First-principles data

Calculations on aqueous-phase Si–H bond rupture in the hydrogen-rich nitride or polysilazane model SiH2(NH2)–H induced by HF2⁻ (3 additional explicit water molecules, 1 M etchant, associative mechanism) with ωB97M-V/C-PCM//B3LYP-D4 (remark: this method missed its lab check; the change with temperature is unreliable; probably overstates the barrier, as another protonated group would leave first) yield a log₁₀(k_TST/s⁻¹) per bond (80 °C, [etchant] = 1 M) of 3.1.

With ωB97M-V/C-PCM//B3LYP-D4, we obtain for the wet-etch step in which aqueous H2O2 breaks the In-O bond of the In2O3 cluster model In(OH)2(H2O)-OIn(OH)2(H2O) while keeping its own O-O bond (3 extra explicit H2O, [etchant] = 1 M, incoming ligand coordinates to the metal first) (remark: this method missed its lab check; the change with temperature is unreliable; the metal has fewer neighbors than in many solids, so may react far more easily than its film; the metal may hold too few waters; ωB97M-V's barriers on metals are below measured ones; forms with a further bridge, which can be much lower, were left out) a log₁₀(k_TST/s⁻¹) per bond (80 °C, [etchant] = 1 M) of 6.7.

With LC-ωPBE-D3(BJ)/SMD//B3LYP-D4, we obtain for water-induced Ge–Ge bond scission in the GeH2(GeH3)-GeH3 cluster model of germanium in aqueous solution (pure water, 2 explicit water molecules added, direct reaction, no adduct formed) (remark: this method missed its lab check; the change with temperature is unreliable; ωB97M-V's barriers for Ge and SiGe are far above those from measured etch rates) a decadic logarithm of the Eyring–Polanyi rate per bond in s⁻¹ at 80 °C in neat water of -16.8 and a decadic logarithm of the Eyring–Polanyi rate per bond in s⁻¹ at 160 °C in neat water of -12.7.

With LC-ωPBE-D3(BJ)/SMD//B3LYP-D4, we obtain for the aqueous cleavage of the Si-O bond of Si(CF3)(OH)2-OSiH3 (a cluster model of a low-k film or a silane's monolayer) by HF2⁻ (3 additional explicit water molecules, 1 M etchant, associative mechanism) (remark: this method missed its lab check; the change with temperature is unreliable) a log₁₀(k_TST/s⁻¹) per bond (80 °C, [etchant] = 1 M) of 7.5.

Calculations on the cleavage of the Si–O bond in the borosilicate glass model cluster Si(OH)3–OB(OH)2 by aqueous H3PO4 in the presence of H3O⁺ (3 extra explicit H2O, [preassociated etchant] = 1 M, associative mechanism) with LC-ωPBE-D3(BJ)/SMD//B3LYP-D4 (remark: this method missed its lab check; the change with temperature is unreliable) yield a log10 of the per-bond transition state theory rate in s⁻¹ at 80 °C with 1 M preformed etchant complex of 1.2 and a log10 of the per-bond transition state theory rate in s⁻¹ at 160 °C with 1 M preformed etchant complex of 1.0.

Calculations on the aqueous etching reaction in which HF acts with H3PO4 to split the Si–N bond of Si(NHSiH3)(NH2)2-NHSiH3 (a model cluster for Si3N4) (3 extra explicit H2O, [preassociated etchant] = 1 M, associative mechanism) with ωB97M-V/C-PCM//B3LYP-D4 (remark: this method missed its lab check; the change with temperature is unreliable; probably overstates the barrier, as another protonated group would leave first; ωB97M-V's Si-N barriers are far below those from measured etch rates) yield a log10 of the per-bond transition state theory rate in s⁻¹ at 80 °C with 1 M preformed etchant complex of 7.1 and a log10 of the per-bond transition state theory rate in s⁻¹ at 160 °C with 1 M preformed etchant complex of 6.3.

With PBE0-D3(BJ)/SMD//B3LYP-D4, we obtain for the aqueous-phase scission of the Si-O linkage by OH⁻ in the Si(CH3)(OH)2-OSiH3 cluster representing an organosilicate low-κ dielectric (2 additional explicit water molecules, 1 M etchant, associative mechanism) (remark: this method missed its lab check; the change with temperature is unreliable) a log₁₀(k_TST/s⁻¹) per bond (80 °C, [etchant] = 1 M) of 3.8.

With ωB97M-V/C-PCM//B3LYP-D4, we obtain for the aqueous TaO(OH)2-OTaO(OH)2 + HF reaction (Ta–O cleavage, Ta2O5 cluster model) (2 extra explicit H2O, [etchant] = 1 M, incoming ligand coordinates to the metal first) (remark: this method missed its lab check; the change with temperature is unreliable; the vibrations don't confirm a saddle; the metal has fewer neighbors than in many solids, so may react far more easily than its film; the metal may hold too few waters; ωB97M-V's barriers on metals are below measured ones; forms with a further bridge, which can be much lower, were left out) a log₁₀(k_TST/s⁻¹) per bond (80 °C, [etchant] = 1 M) of 1.3.

With ωB97M-V/C-PCM//B3LYP-D4, we obtain for the aqueous cleavage of the Si-O bond of Si(C(CH3)3)(CH3)2-OSiH3 (a cluster model of a silylated oxide or low-k film) by water (3 further explicit waters, in pure water, direct path with no adduct) (remark: this method missed its lab check; the change with temperature is unreliable) a decadic logarithm of the Eyring–Polanyi rate per bond in s⁻¹ at 80 °C in neat water of -14.1 and a decadic logarithm of the Eyring–Polanyi rate per bond in s⁻¹ at 160 °C in neat water of -10.7.

With PBE0-D3(BJ)/SMD//B3LYP-D4, we obtain for the ZrF3-NHZr(OH)3 + HF/H3O⁺ reaction (aq, Zr–N cleavage, cluster model of oxidized Zr nitride surface) (pathway with the new ligand coordinating to the metal first, 3 additional explicit waters, preformed etchant complex at 1 mol/L) (remark: this method missed its lab check; the change with temperature is unreliable; the metal has fewer neighbors than in many solids, so may react far more easily than its film; the metal may hold too few waters; ωB97M-V's barriers on metals are below measured ones; forms with a further bridge, which can be much lower, were left out) a log10 of the per-bond transition state theory rate in s⁻¹ at 80 °C with 1 M preformed etchant complex of 5.1.

Calculations on the aqueous SnF3-OSn(OH)3 + H3PO4 reaction (Sn–O cleavage, SnO2 cluster model) (3 extra explicit H2O, [etchant] = 1 M, incoming ligand coordinates to the metal first) with PBE0-D3(BJ)/SMD//B3LYP-D4 (remark: this method missed its lab check; the change with temperature is unreliable; rough, as its top isn't a saddle; the metal has fewer neighbors than in many solids, so may react far more easily than its film; the metal may hold too few waters; ωB97M-V's barriers on metals are below measured ones; forms with a further bridge, which can be much lower, were left out) yield a log₁₀(k_TST/s⁻¹) per bond (80 °C, [etchant] = 1 M) of 3.3 and a log₁₀(k_TST/s⁻¹) per bond (160 °C, [etchant] = 1 M) of 4.9.

Calculations on HF attack in aqueous solution that breaks the Si–Si bond of the silicon model compound SiF3-SiF3 (3 additional explicit water molecules, 1 M etchant, associative mechanism) with LC-ωPBE-D3(BJ)/SMD//B3LYP-D4 (remark: this method missed its lab check; the change with temperature is unreliable; rough, as its top isn't a saddle) yield a log₁₀(k_TST/s⁻¹) per bond (80 °C, [etchant] = 1 M) of -0.1.